At the DFT-PBEsol level, Ni substitution for Si at the (101) TB in MnP-type NiSi (interface area per antisite atom A = 1.01 nm²) (remark: not checked against measurements; the antisite atom relaxes over 1 Å off that site) shows a segregation energy from a substitutional site in bulk NiSi (negative if bound) (most stable site) of -0.11 eV.